First-principles data

Within scalar-relativistic MP2, the isolated neutral Au–Bi diatomic system (lowest-lying state found, central collision (b = 0), energy in the centre-of-mass frame) (remark: not checked against measurements; lacks spin-orbit coupling, which matters here) is found to have an internuclear separation at closest approach for E = 1 eV of 2.048 angstrom, an internuclear separation at closest approach for E = 3 eV of 1.962 angstrom, an internuclear separation at closest approach for E = 10 eV of 1.797 angstrom, an internuclear separation at closest approach for E = 30 eV of 1.588 angstrom and an internuclear separation at closest approach for E = 100 eV of 1.326 angstrom. A Sc dopant on a Si site (Sc<sub>Si</sub>) in 4H-SiC (polytype 4H, cubic (k) Si lattice site, charge state q = -1) was studied in HSE06 (partly with r²SCAN force constants) + T-matrix (remark: not checked against measurements; the defect's scattering is probably a little low; a weak resonance can come from the cell's size; from a small supercell, whose images affect the defect strongly), where its ν<sub>res</sub> for phonon scattering equals 5.5 THz. An O atom (bonded to 1 In, 2 Ga and 1 Zn; 3.93 Å from the defect) at interstitial H (charge +1; as a hydroxyl; nearest metals Zn at 2.6 Å, In at 2.7 Å, In at 2.8 Å, Ga at 3.2 Å and Ga at 3.2 Å) in reduced-density amorphous InGaZnO<sub>4</sub> (ρ = 5.53 g cm⁻³) was studied in DFT (r2SCAN) (remark: such values missed their lab check; a learned potential made the glass; includes a lasting rearrangement of the glass), where its ¹⁷O NMR quadrupolar coupling parameter C_Q equals 2.39 MHz and its quadrupole asymmetry parameter η equals 0.09. Within HSE06 on r²SCAN+rVV10 geometries, Hf<sub>0.5</sub>Zr<sub>0.5</sub>O<sub>2</sub> in the tetragonal P42/nmc structure with Mg replacing 3.12% of the cations, charge-balanced by vacancies on 1.56% of the O sites (in-plane cell vectors of the polar phase's (001) plane scaled by -1% biaxial strain, own orientation of lowest energy, one special quasi-random Zr<sub>16</sub>Hf<sub>15</sub>MgO<sub>63</sub> cell) (remark: the same calculation in r2SCAN+rVV10 missed its lab check) is found to have an energy referenced to the polar Pca21 film of 38.8 meV per formula unit. Within DD-PBE0 on HSE06 geometries, a B dopant on a Si site adjacent to a Mg dopant on a Si site (B<sub>Si</sub>–Mg<sub>Si</sub>) in alpha-quartz SiO<sub>2</sub> (charge 0, spin 1/2, about C1 symmetry, nucleus: Si with 4 O at 1.56 to 1.64 Å, 4.0 Å from the atom with the most spin) is found to have a site spin magnetisation (Voronoi-cell integration) of 0.000 electrons. Mo(CO)6 adsorbed on bare cubic TaN(100), distorted (1.54 nm² cell, gas at 10 Pa) was studied in transition-state theory on rev-vdW-DF2//r²SCAN+rVV10 (remark: not checked against measurements; a structure isn't fully relaxed; its electronic state is in doubt; the ideal slab's distortion is peculiar to this cell), where its log10 of the equilibrium fractional coverage by the intact molecule at 250 °C, ignoring reactions equals 0.0. Within RPBE//r²SCAN+rVV10, HfCl4 adsorbed on clean copper (100) surface (1.01 nm² periodic slab model) (remark: not checked against measurements) is found to have an adsorption energy of the intact molecule, negative when bound of 0.53 eV. An O atom (bonded to 4 In at 2.06 to 2.24 Å) in amorphous ternary oxide containing indium and zinc in a mole ratio of 5 to 1 (defect-free quenched configuration #2) was studied in r²SCAN with semicore states (remark: such values missed their lab check; a learned potential made the glass), where its ¹⁷O NMR quadrupolar coupling parameter C_Q equals 2.14 MHz.